First-principles data

Crystal & System & Method & Remark & Minimum Co-Co bond length between adsorbate and surface [Å] & Nearest surface Al distance from adsorbate Co [Å] & Nearest surface Co distance from adsorbate C [Å] & Nearest surface Al distance from adsorbate C [Å] & Nearest surface Al distance from adsorbate O [Å] & Nearest surface Co distance from adsorbate N [Å] \\
\hline
adsorbed Co(CO)3(NO) on CoAl(110) (mixed Al/Co termination, CH3CH(CH2)CH3 precoverage 2.2 nm⁻²) & slab area 0.91 × 10⁻¹⁴ cm² per cell & rev-vdW-DF2 & an adsorbed state may be short-lived; it may split as it lands & 2.61 & 2.88 & 1.80 & 2.34 & 1.99 & 1.73 \\